aluminium arsenide [F-43m], [211] tensile deformation with full transverse and shear relaxation | HSE06 on r2SCAN geometries (remark: the same calculation in r2SCAN missed its lab check) | ideal tensile strength (ITS) estimate at the critical strain from r2SCAN 15.7 GPa
formation of Sc(N(CH3)2)Br2 and Al(N(CH3)2)2Br from ScBr3 and Al(N(CH3)2)3 via gas-phase ligand exchange | ωB97X-D3(BJ) | reaction entropy ΔSr (298 K, 1 bar) 25.1 J/(mol K) | ZPE contribution to the enthalpy of reaction -0.1 kJ/mol
clean Ru(10-10) surface after uptake of 1.1 S atoms/nm², reaction H2S(g) → S(surface) + H2(g), 0.92 nm² surface cell | RPBE//r2SCAN+rVV10 (remark: r2SCAN+rVV10 missed its lab check; r2SCAN+rVV10's magnetism here may be an artefact) | integral reaction energy at this coverage, averaged from zero coverage -2.25 eV
aqueous acid–base equilibrium [Ge(C6H4O2)2(H2O)2] ⇌ H⁺ + [Ge(C6H4O2)2(OH)(H2O)]⁻, ligand, in any protonation state: catecholate | ωB97M-V/C-PCM//B3LYP-D4 with no outer waters and a literature proton hydration energy (remark: the same calculation in ωB97M-V/SMD missed its lab check) | −log Ka at 25 °C -4.0